Simulation summary

Q: What does r2SCAN give for CaGa₄O₈Sr (P2₁) (remark: without LO-TO splitting)?
A: The highest Γ-point phonon frequency is 783 cm⁻¹.

Task: estimate the r²SCAN+rVV10 result for CuPt2Se4 (Fd-3m).
Answer: magnetic moment per atom 0.00 μ_B/atom

Q: What does r²SCAN+rVV10 give for a Ba₂Zn(107) slab (I4/mmm)?
A: The work function Φ is 2.51 eV.

Task: estimate the r2SCAN result for Ti5TaN6 (C2/m).
Answer: G-modulus 194 GPa and Young modulus 481 GPa

Task: estimate the r²SCAN+rVV10 result for Ag₂HgSe₄Si (I-42m).
Answer: V/N 25.4 Å3/atom

Q: What does r2SCAN give for the (221) surface of BaCu3Se3 (Pm-3n)?
A: The surface formation energy is 0.37 J m-2.

Task: estimate the r2SCAN result for GeHf₂ (I4/mcm).
Answer: transport spin polarization (negative if minority spins dominate) 0.00 %, minimum plasma frequency over all directions 2.88 eV, ħω_p (largest principal component) 5.12 eV, resistivity × mean free path (ρλ) 19.3 10⁻¹⁶ Ω m², resistivity × electron MFP, best axis 11.1 10⁻¹⁶ Ω m² and product of bulk resistivity and mean free path along the least favourable axis 30.5 10⁻¹⁶ Ω m²

Task: estimate the Boltzmann equation in r²SCAN result for Cu₂MgSiTe₄ (I-42m).
Answer: off-diagonal share of the lattice thermal conductivity at room temperature from r2SCAN Boltzmann transport 1.00 %, maximum-to-minimum directional phonon thermal conductivity ratio at room temperature from the r²SCAN functional 1.27, smallest principal value of the lattice thermal conductivity tensor at room temperature calculated with the r²SCAN functional 5.23 W/m-K, mode-averaged phonon linewidth normalized by frequency at room temperature with the r2SCAN meta-GGA 1.2 % and average lattice thermal conductivity at room temperature from the Boltzmann transport equation with r2SCAN 6.15 W/m-K

Task: estimate the HSE06 result for O₆ScY₃ (Ia-3).
Answer: magnetic moment per atom 0.00 μ_B/atom

Q: What does r2SCAN give for Au₃BaCd₂ (Cmcm)?
A: The maximum zone-center phonon frequency without the nonanalytic correction is 183 cm⁻¹, the lowest optical phonon frequency is 18 cm⁻¹ and the frequency of Ba vibrating in phase with its periodic images is 66 cm⁻¹.

Task: estimate the r2SCAN result for Al₄C₄Zr (P-3m1).
Answer: √⟨v_F²⟩ 1.82 10⁵ m/s, plasma frequency along the a axis 0.84 eV, unscreened plasma frequency along b 0.84 eV and plasma frequency ω_p along c 0.40 eV

Task: estimate the r2SCAN result for Ga₃Pd₄Sm₂ (Cmce).
Answer: room-temperature resistivity 93.1 uOhm cm

Task: estimate the r2SCAN result for an O₈Sc₂V₃(11-1) slab (C2) (remark: may be polar).
Answer: surface formation energy 0.90 J m-2

Task: estimate the TASK result for Ag₃PS₄ (Pmn2₁).
Answer: theoretical energy difference ΔE_g between the smallest direct and fundamental band gaps in TASK 0.00 eV

Task: estimate the HSE06 result for Mo₂O₆W (P4₂/mnm) (remark: without scattering by spins).
Answer: lattice thermal conductivity κ_a at room temperature (Boltzmann transport, HSE06 hybrid functional) 8.69 W/m-K, κ_ph,b (300 K, HSE06 BTE) 8.69 W/m-K, c-axis κ_l at room temperature obtained by solving the BTE at the HSE06 level 5.96 W/m-K, Tr(κ_L)/3 of the isotope-pure crystal at room temperature from the phonon Boltzmann equation with HSE06 7.88 W/m-K and lattice thermal conductivity along the most conductive direction at room temperature from the Boltzmann transport equation with HSE06 8.69 W/m-K

Task: estimate the r²SCAN+rVV10 result for an In₃Te(10-14) slab (R-3m).
Answer: work function Φ 3.99 eV